DFT results

Hf2NbNi [P4/mmm] / r2SCAN / reflectance at 450 nm: 50 % / reflectance at 550 nm: 62 % / reflectance at 633 nm: 68 % / reflectance at 650 nm: 69 %
Hf6VBi2 [P-62m] / r2SCAN / Hf 5d PDOS at EF (states/eV/Hf atom): 0.56 / V 3d PDOS at EF (states/eV/V atom): 0.84 / Bi 6s PDOS at EF (states/eV/Bi atom): 0.004 / Bi 6p PDOS at EF (states/eV/Bi atom): 0.055
MnRh2Ir5 [I4/mmm] / r2SCAN / calculated Eg: 0.00 eV
ordered Ti2In0.5Al0.5 [C2/m] / r2SCAN / largest magnetic moment from the spin density integrated over an atomic sphere: 0.73 μB
CaNi2SiP [P4/nmm] / r2SCAN / interband ε2 averaged over 800–2500 nm: 25
Mg4Sc3S8 [C2/m] / r2SCAN / modulus of rigidity (G): 55.2 GPa / Young's modulus E: 135 GPa / Poisson's ratio σ: 0.22 / mass density: 2.89 g/cm³ / hydrostatic bulk modulus: 81.7 GPa / A^U: 0.10
LaYBi [I4/mmm] / r2SCAN+rVV10 / reflectance at 450 nm: 40 % / reflectance at 550 nm: 43 % / reflectance at 633 nm: 47 % / reflectance at 650 nm: 48 %
Rb3As2Br9 [P-3m1] / HSE06 / calculated Eg: 2.45 eV
FeRuRh6 [P4/mmm] / r2SCAN / DOS at EF: 0.83 per eV per atom
AgInSn [Cm] / r2SCAN / reflectance at 450 nm: 75 % / reflectance at 550 nm: 75 % / reflectance at 633 nm: 75 % / reflectance at 650 nm: 75 %
RbCeMgTe3 [Cmcm] / r2SCAN+rVV10 / magnitude of the Ce spin magnetic moment with spin-orbit coupling: 1.04 μB
Sc2Zr3Fe2 [C2/m] / r2SCAN / magnetization M: 0.00 μ_B/atom
NaCdSbS3 [C2/c] / r2SCAN / volume: 23.6 Å3/atom
TlH2Cl3 [C2/c] / r2SCAN shifted to the HSE06 gap / direct absorption edge (α = 1 μm⁻¹): 5.65 eV / calculated blueshift of the absorption onset from the bandgap: 0.24 eV / direct absorption edge (α = 10 μm⁻¹): 5.77 eV / α_dir(589 nm): 0.00 per μm / ideal PCE at 0.5 μm absorber thickness (direct transitions only): 0.0 %
Ni4Ga3Al [R3] / r2SCAN / imaginary part of the dielectric constant due to interband transitions at 3 eV: 14 / imaginary part of the dielectric constant due to interband transitions at 5 eV: 11
ZrMoC2 [R-3m] / r2SCAN / real dielectric function ε1(633 nm): 0.55 / optical dielectric constant (imaginary part, 633 nm): 17
BaNi2F6 [P-31m] / r2SCAN+U / Js: 0.34 T
La2ZnSi3 [Fmmm] / r2SCAN / E_form: -0.76 eV/atom
BaIrAuGa2 [P4/mmm] / r2SCAN / average QTAIM charge of Ba: 1.35 e / average QTAIM charge of Ir: -1.15 e / average QTAIM charge of Au: -0.69 e / average QTAIM charge of Ga: 0.24 e
C6H6F4N2O3 [P21] / r2SCAN with spin–orbit coupling / magnitude of the valence-band spin splitting: 0.00 meV / spin-orbit-induced spin splitting in the conduction band: 0.00 meV
Sc4ZrP5 [Immm] / r2SCAN / E_form: -1.68 eV/atom
AgAuTe [C2/m] / r2SCAN+rVV10 / imaginary part of the dielectric constant due to interband transitions at 3 eV: 15 / imaginary part of the dielectric constant due to interband transitions at 5 eV: 8.6
MgBeS2 [P-4m2] / r2SCAN / S 3p electron count per atom (filled states): 5.0 / occupied S 3p band centre relative to the VBM: -2.03 eV
K2EuMgSb2 [Pmc21] / r2SCAN+rVV10 / calculated direct gap Eg^dir: 0.19 eV / calculated energy gap including spin-orbit interaction: 0.09 eV